Calculated properties

Crystal  System  expt.  Theory  Remark  Result
P4/nmm ZrS(001) on Ia-3 Y2O3(110)  -  -  r²SCAN+rVV10 with HSE06 band edges  this method failed a lab check: a barrier's change between two metals on one substrate  n-type barrier height 1.94 eV; p-type barrier height 3.74 eV
hexagonal Zn (0001)/cubic HfO2 (111) interface  -  -  r²SCAN+rVV10 with HSE06 band edges  this method failed a lab check: a barrier's change between two metals on one substrate  n-type barrier height 1.42 eV; p-type barrier height 4.01 eV
Sr5Ge3 on Ge(110)  -  -  r²SCAN with HSE06 band edges  -  n-type barrier height 0.56 eV; p-type barrier height 0.10 eV
monoclinic Nb2Se (001)/cubic InP (110) interface  -  -  r²SCAN+rVV10 with HSE06 band edges  this method failed a lab check: a barrier's change between two metals on one substrate  n-type barrier height 0.43 eV; p-type barrier height 0.95 eV
Ta2Si on AlGaN2(10-10)  -  -  r²SCAN with HSE06 band edges  this method failed its lab check  n-type barrier height 1.66 eV; p-type barrier height 2.52 eV
Si (100)/TiSi interface, with Ga segregation  -  -  r²SCAN with HSE06 band edges  this method failed its lab check  n-type barrier height 0.56 eV; p-type barrier height 0.56 eV
Cl as an interstitial at the interface of TiC(111) on 4H-SiC(000-1)  3.05×10¹⁴ per cm²  -  hybrid DFT (HSE06)  the cell has a built-in field; a lone dopant may differ; an idealized interface; the same calculation in r2SCAN failed its lab check on Si and Ge  n-type Schottky barrier height 0.76 eV; hole barrier height 2.38 eV
R-3m Bi(01-12) on I-42m Zr3GeO8(103)  -  -  r²SCAN+rVV10 with HSE06 band edges  this method failed a lab check: a barrier's change between two metals on one substrate  n-type barrier height 2.16 eV; p-type barrier height 3.56 eV
P6/mmm ThNi2(10-10) on Fm-3m GeTe(111)  -  -  r²SCAN+rVV10 with HSE06 band edges  this method failed a lab check: a barrier's change between two metals on one substrate  n-type barrier height 0.55 eV; p-type barrier height -0.27 eV
film of Mo (110) on In2O3 (01−12) (corundum structure)  -  -  r²SCAN+rVV10 with HSE06 band edges  the interface didn't stay intact  n-type barrier height -0.88 eV
cubic SrHg (110)/monoclinic TiS3 (001) interface  -  -  r²SCAN+rVV10 with HSE06 band edges  this method failed a lab check: a barrier's change between two metals on one substrate  n-type barrier height 0.34 eV; p-type barrier height 0.74 eV
rhombohedral Y2C (0001)/columbite MgNb2O6 (100) interface  -  -  r²SCAN+rVV10 with HSE06 band edges  this method failed a lab check: a barrier's change between two metals on one substrate  n-type barrier height 0.80 eV; p-type barrier height 4.38 eV
ZnO (10-10)/YGa interface  -  -  r²SCAN with HSE06 band edges  this method failed its lab check  n-type barrier height -0.35 eV; p-type barrier height 2.85 eV
Si (100)/Ni2Si interface, with La segregation  -  -  r²SCAN with HSE06 band edges  this method failed its lab check  n-type barrier height 0.37 eV; p-type barrier height 0.75 eV
ZnTe (110)/Ni2Si interface  -  -  r²SCAN with HSE06 band edges  this method failed a lab check: a barrier's change between two contacts on one III–V crystal; this method failed a lab check: a barrier's change between two nitrides or other such compounds on Si or Ge  n-type barrier height 1.05 eV; p-type barrier height 0.91 eV
Pd on Ga2AsP(001)  -  -  r²SCAN with HSE06 band edges  this method failed a lab check: a barrier's change between two contacts on one III–V crystal; this method failed a lab check: a barrier's change between two nitrides or other such compounds on Si or Ge  n-type barrier height 1.22 eV; p-type barrier height 0.58 eV
amorphous Zr0.6Zn0.4O1.6 on GaN  -  -  r²SCAN with hybrid band edges  a learned potential made the glass; this method failed a lab check: barrier for electrons  conduction band lineup (Zr0.6Zn0.4O1.6 measured from GaN) 1.259 eV
Cmcm Fe3Al2Si4(001) on P21/m ZrSe3(101)  -  -  r²SCAN+rVV10 with HSE06 band edges  this method failed a lab check: a barrier's change between two metals on one substrate  n-type barrier height 0.74 eV; p-type barrier height 0.21 eV
Pb(111) on ZnO(11−20) (wurtzite structure)  -  -  r²SCAN+rVV10 with HSE06 band edges  -  n-type barrier height 0.00 eV
Hf5Ga3 on H-terminated diamond(111)  -  -  r²SCAN with HSE06 band edges  this method failed its lab check  n-type barrier height 4.79 eV; p-type barrier height 0.50 eV
In2AsP (110)/NiSb interface  -  -  r²SCAN with HSE06 band edges  this method failed a lab check: a barrier's change between two contacts on one III–V crystal; this method failed a lab check: a barrier's change between two nitrides or other such compounds on Si or Ge  n-type barrier height -0.05 eV; p-type barrier height 0.80 eV
Si (111)/IrO2 interface  -  -  r²SCAN with HSE06 band edges  this method failed its lab check  n-type barrier height 0.56 eV; p-type barrier height 0.55 eV
film of Cu (001) on ZrO2 (110) (polar orthorhombic hafnia structure)  -  Cu on ZrO2: Schottky barrier for electrons = 3.25 eV (ALD film on (100) Si, internal photoemission)  r²SCAN+rVV10 with HSE06 band edges  -  n-type barrier height 2.13 eV
Cmcm YGe(010) on P41212 SiO2(100)  -  -  r²SCAN+rVV10 with HSE06 band edges  this method failed a lab check: a barrier's change between two metals on one substrate  n-type barrier height 2.67 eV; p-type barrier height 4.88 eV